- low-density a-InGaZnO4 (ρ = 5.24 g/cm³), O atom (neighbours Zn at 1.92 Å (which has 4 O), Zn at 2.11 Å (5 O), In at 2.12 Å (6 O), In at 2.16 Å (6 O)), melt-quench model no. 2, without defects: LAK ΔSCF on r2SCAN geometries (remark: not checked against measurements; a learned potential made the glass) core-level O 1s binding-energy shift (relative to its element's mean in the defect-free film) -0.47 eV